r2SCAN meta-GGA run on (1 1 1)-oriented HoIr2 surface (#227), a half layer of Ho termination above 3 Ir finished: work function = 3.15 eV
HSE06 hybrid DFT run on RbTi2Br9 (#13), Ta incorporated on the Ti sublattice finished: E(+/0) - E_VBM = 1.73 eV, E_CBM - E(+/0) = 0.96 eV
r2SCAN+rVV10 run on monoclinic arsenic triselenide (#14), As–Se exchange defect, charge: 0 finished: site-exchange energy for two neighboring atoms = 1.44 eV
r2SCAN+rVV10 with HSE06 band edges run on AgInP2Se6 (P-31c), O on Se's site, in the growth that favours it most finished: formation energy E_f of the defect with charge +1 for a Fermi level at the top of the valence band = 0.66 eV, formation energy E_f of the defect with charge 0 for a Fermi level at the top of the valence band = 0.73 eV, formation energy E_f of the defect with charge -1 for a Fermi level at the top of the valence band = 2.52 eV, formation energy E_f of the defect with charge -2 for a Fermi level at the top of the valence band = 4.29 eV
r2SCAN meta-GGA run on (1 0 1)-oriented ZrCoSi surface (#62), Zr2Si termination above Co finished: site-projected magnetic moment of the outermost Co atoms = 0.20 Bohr magnetons
HSE06 hybrid DFT run on sinoite (disilicon dinitride oxide), Na incorporated on the Si sublattice finished: zero-phonon line for electron capture in charge state -2 = 3.56 eV, structural relaxation energy after a defect of charge -2 captures an electron = 1.57 eV, emission peak energy for radiative electron capture in charge state -2 = 2.00 eV, PL band width W(300 K) for electron capture by the -2 state = 0.86 eV
r2SCAN meta-GGA run on hexagonal La2O3 (P-3m1), Al on La's site next to Zr on La's site finished: metastable E(+/0) - E_VBM = 4.04 eV, metastable E(0/-) - E_VBM = 3.81 eV
r2SCAN meta-GGA run on Cu2ZnSiS4 (Pmn21), Cu and Zn on each other's sites, charge: 0 finished: site-exchange energy for two neighboring atoms = 0.22 eV
r2SCAN with HSE06 band edges run on wurtzite beryllium oxide (#186), interstitial O, in the growth that favours it most (remark: further charges may be stable) finished: formation energy E_f of the defect with charge +1 for a Fermi level at the top of the valence band = 3.64 eV, formation energy E_f of the defect with charge 0 for a Fermi level at the top of the valence band = 4.98 eV, formation energy E_f of the defect with charge -1 for a Fermi level at the top of the valence band = 10.72 eV, formation energy E_f of the defect with charge -2 for a Fermi level at the top of the valence band = 16.34 eV
r2SCAN meta-GGA run on Cs2Al2As2O7 (Imm2), (110) surface, ending in half a plane of CsO2 over As, from the bulk band edges finished: IP = 5.69 eV
HSE06 hybrid DFT run on scandium dioxide (#12), H interstitial finished: E(+/-) - E_VBM = 3.46 eV, E_CBM - E(+/-) = 1.86 eV
r2SCAN with HSE06 band edges run on ScAl3N4 (#8), Sc vacancy, in the growth that favours it most (remark: further charges may be stable) finished: formation energy E_f of the defect with charge +3 for a Fermi level at the top of the valence band = 1.52 eV, formation energy E_f of the defect with charge +2 for a Fermi level at the top of the valence band = 2.85 eV, formation energy E_f of the defect with charge +1 for a Fermi level at the top of the valence band = 4.60 eV, formation energy E_f of the defect with charge 0 for a Fermi level at the top of the valence band = 5.94 eV, formation energy E_f of the defect with charge -1 for a Fermi level at the top of the valence band = 8.17 eV, formation energy E_f of the defect with charge -2 for a Fermi level at the top of the valence band = 10.85 eV
r2SCAN meta-GGA run on (0 0 1)-oriented ScCuAu surface (#107), Cu termination above Au finished: work function = 3.91 eV
r2SCAN meta-GGA run on L12 Cu3Al (Pm-3m), dilute P solute (remark: it replaces Al) finished: ΔH_sol at saturation = 1.28 eV, ΔV on adding the solute = -1.3 Å³ per solute atom
HSE06 hybrid DFT run on Mn3In2F8 (C2/m) finished: computed bandgap in the monolayer limit = 4.60 eV
r2SCAN+rVV10 with HSE06 band edges run on Al4SnSe7 (#7), Se-on-Al antisite, site 2a at 0 0.06 0 finished: E(3+/2+) - E_VBM = 0.09 eV, E_CBM - E(3+/2+) = 3.12 eV, E(2+/+) - E_VBM = 0.16 eV, E_CBM - E(2+/+) = 3.05 eV, E(0/-) - E_VBM = 1.44 eV, E_CBM - E(0/-) = 1.77 eV
HSE06 hybrid DFT run on wurtzite GaN (P63mc), In on Ga's site next to Si on Ga's site finished: binding energy of the complex (positive means attraction) for (In_Ga-Si_Ga)⁺ from In_Ga⁰ + Si_Ga⁺ = 0.09 eV
r2SCAN+rVV10 run on Ba4PdP (#10) finished: exfoliation energy normalised by in-plane area = 35.4 meV/Å², exfoliation energy per atom = 217 meV per atom, exfoliation energy for a more favorable stacking order = 36.0 meV/Å², density of states D(EF) of the free-standing layer = 0.90 per eV per atom, monolayer WF = 2.70 eV
RPA+ on HSE06's orbitals run on GeO2, F migration by the vacancy mechanism, α-quartz, on O's site, paired with a vacancy of O, charge +1 (remark: r2SCAN's value in the smaller cell, where this and the later corrections are taken, differs from the larger cell's by 0.23 eV; this method missed its lab check) finished: barrier to long-range migration in 3D = 3.72 eV
HSE06 hybrid DFT run on germanium, S substitutional complexed with the vacancy (remark: shallow levels aren't counted) finished: highest stable q = 1 e, lowest stable charge state = -2 e
r2SCAN+rVV10 with HSE06 band edges run on ZnSnSbAs (#9), As-on-Sb antisite, in the growth that favours it most finished: formation energy ΔEf with the Fermi level at the center of the bandgap = 0.03 eV
r2SCAN+rVV10 with HSE06 band edges run on RbSb2Po4 (P-1), Sb vacancy, site 2i at 0.15 0.2 0.53, in the growth that favours it most (remark: further charges may be stable) finished: formation energy ΔEf with the Fermi level at the center of the bandgap = 0.40 eV
r2SCAN with HSE06 band edges run on CaBi2O4 (C2/c), interstitial H finished: E(+/-) - E_VBM = 2.97 eV, E_CBM - E(+/-) = 0.70 eV
r2SCAN with HSE06 band edges run on Be2SeS (#122), Se vacancy, in the growth that favours it most (remark: further charges may be stable) finished: formation energy ΔEf with the Fermi level at the center of the bandgap = 2.80 eV